First-principles data

RPBE//rev-vdW-DF2 predicts that the reaction Ni(Me-amd)2* → Ni(CH3NC(CH3)NCH2)(Me-amd)* + H* on Ni/Si-terminated NiSi(111) (Me-amd: N,N'-dimethylacetamidinate) has an activation energy (E_a) relative to the adsorbed reactant state of 1.40 eV and a transition-state energy referenced to the vapor-phase reactant of -0.96 eV.